At the r2SCAN meta-GGA level, ScHfZr (space group I4mm, no. 107) shows an electric field gradient (EFG) Vzz at scandium nuclei of -2.92 ×10²¹ V/m², a Sc quadrupolar asymmetry parameter ηQ of 0.00, an absolute value of eQV_zz/h at the scandium nucleus of 15.6 MHz, a highest-frequency Sc NQR line of 3.33 MHz, an electric field gradient (EFG) Vzz at hafnium nuclei of -4.89 ×10²¹ V/m² and a Hf quadrupolar asymmetry parameter ηQ of 0.00.